{"compound": "GdUTe4", "space_group": "No. 44", "method": "r2SCAN+rVV10", "shortest Te–Te bond length [Å]": 3.04, "distance between the nearest gadolinium and tellurium atoms [Å]": 3.06, "distance between the nearest uranium and tellurium atoms [Å]": 3.08}
{"compound": "C12H14F3NO4SSn", "space_group": "No. 2", "method": "r2SCAN+rVV10", "distance between the nearest hydrogen and carbon atoms [Å]": 1.08, "distance between the nearest carbon and oxygen atoms [Å]": 1.31, "distance between the nearest carbon and fluorine atoms [Å]": 1.33, "distance between the nearest nitrogen and carbon atoms [Å]": 1.33, "distance between the nearest oxygen and sulfur atoms [Å]": 1.44, "distance between the nearest tin and oxygen atoms [Å]": 2.13}
{"compound": "MnSnTeO6", "space_group": "No. 163", "method": "r2SCAN+U", "distance between the nearest tellurium and oxygen atoms [Å]": 1.94, "distance between the nearest tin and oxygen atoms [Å]": 2.07, "distance between the nearest manganese and oxygen atoms [Å]": 2.25}
{"compound": "NaLiLu2F8", "space_group": "No. 63", "method": "DFT-r2SCAN", "distance between the nearest lithium and fluorine atoms [Å]": 1.87, "distance between the nearest lutetium and fluorine atoms [Å]": 2.16, "distance between the nearest sodium and fluorine atoms [Å]": 2.19}
{"compound": "Cs2BaCeF8", "space_group": "No. 119", "method": "DFT-r2SCAN", "distance between the nearest cerium and fluorine atoms [Å]": 2.30, "distance between the nearest barium and fluorine atoms [Å]": 2.73, "distance between the nearest cesium and fluorine atoms [Å]": 2.90}
{"compound": "Ba3Ag2In", "space_group": "No. 65", "method": "DFT-r2SCAN", "distance between the nearest barium and silver atoms [Å]": 3.51, "distance between the nearest barium and indium atoms [Å]": 3.60}
{"compound": "Eu2BiH", "space_group": "No. 129", "method": "r2SCAN+rVV10", "distance between the nearest europium and hydrogen atoms [Å]": 2.40, "distance between the nearest bismuth and hydrogen atoms [Å]": 3.29}
{"compound": "Ca2Pd3AuAl4", "space_group": "No. 115", "method": "DFT-r2SCAN", "distance between the nearest palladium and aluminum atoms [Å]": 2.46, "distance between the nearest gold and aluminum atoms [Å]": 2.54, "distance between the nearest calcium and palladium atoms [Å]": 3.30}
{"compound": "Ag2CuPdF6", "space_group": "No. 14", "method": "r2SCAN+U", "distance between the nearest copper and fluorine atoms [Å]": 1.93, "distance between the nearest palladium and fluorine atoms [Å]": 2.15, "distance between the nearest silver and fluorine atoms [Å]": 2.37}
{"compound": "Ca2Ru2CAs2", "space_group": "No. 12", "method": "DFT-r2SCAN", "distance between the nearest ruthenium and carbon atoms [Å]": 1.85, "distance between the nearest ruthenium and arsenic atoms [Å]": 2.44, "distance between the nearest calcium and carbon atoms [Å]": 2.69}
{"compound": "V12Pt3Si", "space_group": "No. 47", "method": "DFT-r2SCAN", "shortest V–V bond length [Å]": 2.32, "distance between the nearest vanadium and silicon atoms [Å]": 2.60, "distance between the nearest vanadium and platinum atoms [Å]": 2.64}
{"compound": "Ba3Pt2Sb3", "space_group": "No. 63", "method": "r2SCAN+rVV10", "distance between the nearest platinum and antimony atoms [Å]": 2.68, "distance between the nearest barium and platinum atoms [Å]": 3.33, "distance between the nearest barium and antimony atoms [Å]": 3.42}
{"compound": "ZnC6H2O4N2·2H2O", "space_group": "No. 2", "method": "r2SCAN+rVV10", "distance between the nearest oxygen and hydrogen atoms [Å]": 0.98, "distance between the nearest carbon and hydrogen atoms [Å]": 1.08, "distance between the nearest carbon and oxygen atoms [Å]": 1.24, "distance between the nearest carbon and nitrogen atoms [Å]": 1.33, "distance between the nearest zinc and oxygen atoms [Å]": 2.09}
{"compound": "Ti3SnN", "space_group": "No. 63", "method": "DFT-r2SCAN", "distance between the nearest titanium and nitrogen atoms [Å]": 2.06, "distance between the nearest titanium and tin atoms [Å]": 2.82}
{"compound": "HfPtAu2", "space_group": "No. 59", "method": "DFT-r2SCAN", "shortest Au–Au bond length [Å]": 2.79, "distance between the nearest hafnium and platinum atoms [Å]": 2.79}
{"compound": "MoNi3Pt", "space_group": "No. 2", "method": "DFT-r2SCAN", "shortest Mo–Mo bond length [Å]": 2.48, "shortest Ni–Ni bond length [Å]": 2.52, "distance between the nearest nickel and platinum atoms [Å]": 2.53}
{"compound": "Pd12Ag3Ge", "space_group": "No. 123", "method": "DFT-r2SCAN", "distance between the nearest palladium and germanium atoms [Å]": 2.69, "shortest Pd–Pd bond length [Å]": 2.69, "distance between the nearest palladium and silver atoms [Å]": 2.79}
{"compound": "Sc3Ir4Al", "space_group": "No. 47", "method": "DFT-r2SCAN", "distance between the nearest iridium and aluminum atoms [Å]": 2.65, "distance between the nearest scandium and iridium atoms [Å]": 2.69}
{"compound": "ordered RbI0.2Br0.8", "space_group": "No. 71", "method": "r2SCAN+rVV10", "distance between the nearest rubidium and bromine atoms [Å]": 3.41, "distance between the nearest rubidium and iodine atoms [Å]": 3.48}
{"compound": "La4Co2Sn", "space_group": "No. 9", "method": "DFT-r2SCAN", "distance between the nearest lanthanum and cobalt atoms [Å]": 2.34, "distance between the nearest cobalt and tin atoms [Å]": 2.65}
{"compound": "Ag2Pd14Te9", "space_group": "No. 87", "method": "DFT-r2SCAN", "distance between the nearest palladium and tellurium atoms [Å]": 2.68, "distance between the nearest silver and palladium atoms [Å]": 2.94}
{"compound": "Ca6Pt5", "space_group": "No. 71", "method": "DFT-r2SCAN", "distance between the nearest calcium and platinum atoms [Å]": 2.99}
{"compound": "In2UMoO8", "space_group": "No. 65", "method": "r2SCAN+U", "distance between the nearest molybdenum and oxygen atoms [Å]": 1.97, "distance between the nearest uranium and oxygen atoms [Å]": 2.06, "distance between the nearest indium and oxygen atoms [Å]": 2.13}
{"compound": "Na6ZnBr6Cl2", "space_group": "No. 225", "method": "r2SCAN+rVV10", "distance between the nearest zinc and bromine atoms [Å]": 2.65, "distance between the nearest sodium and chlorine atoms [Å]": 2.87}
{"compound": "Sr4GaSb4", "space_group": "P42/nmc", "method": "r2SCAN+rVV10", "distance between the nearest gallium and antimony atoms [Å]": 2.69, "distance between the nearest strontium and gallium atoms [Å]": 3.24}
{"compound": "SrRh3As2", "space_group": "No. 12", "method": "DFT-r2SCAN", "distance between the nearest rhodium and arsenic atoms [Å]": 2.38, "distance between the nearest strontium and arsenic atoms [Å]": 3.08}
{"compound": "Mg4Pd2Zn3", "space_group": "No. 164", "method": "DFT-r2SCAN", "distance between the nearest palladium and zinc atoms [Å]": 2.63, "distance between the nearest magnesium and palladium atoms [Å]": 2.72, "distance between the nearest magnesium and zinc atoms [Å]": 2.73}
{"compound": "SrPd2As2", "space_group": "P4/mmm", "method": "DFT-r2SCAN", "distance between the nearest palladium and arsenic atoms [Å]": 2.57, "distance between the nearest strontium and arsenic atoms [Å]": 3.32}
{"compound": "Y4N2Te3", "space_group": "No. 52", "method": "r2SCAN+rVV10", "distance between the nearest yttrium and nitrogen atoms [Å]": 2.22, "distance between the nearest yttrium and tellurium atoms [Å]": 3.06}
{"compound": "DySc2In3Te6", "space_group": "No. 12", "method": "r2SCAN+rVV10", "distance between the nearest scandium and tellurium atoms [Å]": 2.95, "distance between the nearest dysprosium and tellurium atoms [Å]": 3.05, "distance between the nearest indium and tellurium atoms [Å]": 3.29}
{"compound": "La4Sc", "space_group": "No. 139", "method": "DFT-r2SCAN", "distance between the nearest lanthanum and scandium atoms [Å]": 3.57, "shortest La–La bond length [Å]": 3.71}
{"compound": "NaBaAsF6", "space_group": "No. 149", "method": "DFT-r2SCAN", "distance between the nearest arsenic and fluorine atoms [Å]": 2.06, "distance between the nearest sodium and fluorine atoms [Å]": 2.27, "distance between the nearest barium and fluorine atoms [Å]": 2.62}